Calculated properties

Ca(pyrazine)2SiF6 | VASP (PBE-D3) | free diameter of the channel bottleneck: 4.05 Å | binding energy Eb of adsorbed CO2: 30.5 kJ/mol | binding energy Eb of adsorbed C2H2: 43.6 kJ/mol
Br|Ge1Si1|H at −1.5% strain with 24×10¹² electrons per cm² | Our DFT code (LDA, rigid bands) | electric-field-induced band gap shift: 70 meV | VG: 1.35 V | capacitance-equivalent SiO₂ thickness: 1.38 nm
ZrN/HfO2/SiO2 structure (t_HfO2 = 2.3 nm, t_SiO2 = 0.7 nm) whose cap, oxygen, contact and second planes respectively contain 2 Al, 3 vacant site(s), 4 vacant site(s) and 2 O | DFT (PBEsol) | work of separation (WoS): 6.72 J m-2
1T-HfTe2 (P-3m1) | r²SCAN+rVV10 | volume per atom: 30.9 A^3/atom